When a surface Zr atom (bonded to 6 O, and to O of the adsorbate; 1.6 Å below the adsorbate-free surface's top heavy atom) beside intact adsorbed butanal on hydroxylated m-ZrO$_2$(-111) slab with 4.5 bridge-bonded OH per nm² of surface (coverage 0.75 per nm²) is calculated with HSE06 ΔSCF on r²SCAN+rVV10 geometries (remark: its lab check passed, but had no case like this; its calibration, in a metal, may not carry over; a bond of the surface opens; less sure for a transition metal in a compound), the E$_B$(Zr 3d5/2) (adsorbate-free surface E$_{vac}$ = 0, calibrated to one experimental line) is 186.06 eV.